formula; symmetry; case; theory; remark; result; expt.
C54 TiGe2; -; (100) biaxial strain, ε = +2%; r²SCAN; without LO-TO splitting; highest zone-center phonon 282 cm⁻¹; -
tetragonal PbTiO3; -; ε_biax = +3% in the (100) plane, all other strains zero; LDA; -; "energy relative to the unstrained cell 18.62 meV/atom; mean in-plane stress, positive in tension 7.392 GPa"; -
TaMo4; I4/m; -; HSEsol; without LO-TO splitting; highest zone-center phonon 278 cm⁻¹; -
Cu3Au-type VPt3; -; uniaxial strain ε = -1.5% along [001]; r²SCAN+SOC; -; magnetic moment 0.34 μB per atom; unstrained VPt3 (Cu3Au type, Pm-3m): saturation moment per atom 0.0253 μB (atomically ordered)
Ca2AuPd; P4/mmm; -; BLYP; -; "density of states within about 0.2 eV of the Fermi level 0.436 states/eV per atom; mean Fermi velocity 6.759 10⁵ m/s; shear modulus (Hill average) 26.33 GPa; Young's modulus (Hill average) 67.70 GPa; elastic constant C11 87.42 GPa; elastic constant C12 34.66 GPa"; -
BaAl2Te2Se2; Pnc2; -; LDA; doubtful: it includes the strain energy of another functional's geometry; formation energy -1.05 eV per atom; -
ordered MgS0.5Se0.5; R-3m; -; PET-OMAD-S (machine-learned potential); -; bulk modulus 72 GPa; -
Fe5Ir; Cmmm; -; PET-OMat-S (machine-learned potential); -; "shear modulus (Hill average) 86.07 GPa; Young's modulus (Hill average) 217.9 GPa; Poisson's ratio (Hill average) 0.266; longitudinal speed of sound in a polycrystal 5.057 km/s; transverse speed of sound in a polycrystal 2.856 km/s; elastic Debye temperature 409.0 K"; -
Pd3AgCu2; P-3m1; -; GGA-PBEsol; without LO-TO splitting; highest zone-center phonon 253 cm⁻¹; -
CaCdH2O2F2; Pm; -; r²SCAN+D3(BJ); -; volume 11.7 Å³ per atom; -
Ba2Sr2Pd; P4/mmm; -; PET-OMat-S (machine-learned potential); -; lowest optical phonon at the zone centre (negative if imaginary) 31.30 cm⁻¹; -
Cu2ZnSiSSe3; Cm; +1.6% biaxial strain in the (001) plane; PBE0; -; volume 20.9 Å³ per atom; -